Crystal; Case; Functional; Result
rs-GaN with 25 cation% Ca and 25 cation% Sn; stress-free, one quasi-random Ga24Ca12Sn12N48 cell; r2SCAN+rVV10; "mean Bader charge on Ga atoms 1.62 e; mean Bader charge on Sn atoms 2.10 e; mean Bader charge on Ca atoms 1.46 e; mean Bader charge on N atoms -1.70 e"
rs-GaN with 16.7 cation% Ca and 8.33 cation% Nb; stress-free, one quasi-random Ga36Ca8Nb4N48 cell; r2SCAN+rVV10; "mean Bader charge on Ga atoms 1.65 e; mean Bader charge on Nb atoms 2.44 e; mean Bader charge on Ca atoms 1.47 e; mean Bader charge on N atoms -1.69 e"
layered hexagonal (held flat) GaN with In on 16.7% of the cation sites; clamped to the wurtzite phase's (0001) plane at -1% biaxial strain, one quasi-random Ga40In8N48 cell; r2SCAN+rVV10; "mean Bader charge on Ga atoms 1.67 e; mean Bader charge on In atoms 1.64 e; mean Bader charge on N atoms -1.67 e"